{"compound": "orthorhombic SrAl3Ga", "space_group": "#65", "method": "PBE+D3(BJ)", "remark": "doubtful: it includes the strain energy of another functional's geometry", "energy relative to the I-4m2 order [meV/atom]": -33.83}
{"compound": "Cr4AlC3", "space_group": "P63/mmc", "method": "DFT-PBE", "volume [Å³ per atom]": 10.0}
{"compound": "Pb2SSe", "system": "nanosheet, -1.5% biaxial strain in its plane", "method": "WC", "calculated smallest direct gap [eV]": 1.157}
{"compound": "Ga3N2As", "space_group": "Imm2", "system": "+2.25% shear strain between [100] and [010]", "method": "r2SCAN+D3(BJ)", "density of states within about 0.2 eV of the Fermi level [states/eV per atom]": 0.030}